DFT results

Compound & Symmetry & System & Theory & Result \\
\hline
Ra(OH)2 & No. 5 & - & r2SCAN+rVV10 & formation energy per atom -1.87 eV atom⁻¹ \\
SrLaAl6 & No. 38 & H(i) center & r2SCAN meta-GGA & binding energy for single-H insertion 0.38 eV; ΔV on adding one H atom 0.3 Å3; net cell magnetic moment change ΔM for one added H atom 0.00 Bohr magnetons \\